At the r²SCAN level, rubidium sodium magnesium oxide (RbNaMgO2) (No. 15) shows a lowest optical phonon at the zone centre (negative if imaginary) of 62.79 cm⁻¹, a mean electronic relative permittivity of 2.836 and a long-wavelength refractive index (mean over directions) of 1.684.
According to r²SCAN, Cd3BeSeTe3 (No. 25) has a lowest optical phonon at the zone centre (negative if imaginary) of 27.87 cm⁻¹, a mean electronic relative permittivity of 7.223 and a long-wavelength refractive index (mean over directions) of 2.688.
At the optPBE-vdW level, NbVAu2 (P4/mmm) (+1.5% biaxial strain in the (110) plane) shows a lowest optical phonon at the zone centre (negative if imaginary) of 66.30 cm⁻¹.
According to vdW-DF2, SbH (antimony monohydride) (No. 40) (remark: doubtful: it relaxed to a cell whose proportions differ from the given one's by over 8%) has a lowest optical phonon at the zone centre (negative if imaginary) of 34.35 cm⁻¹.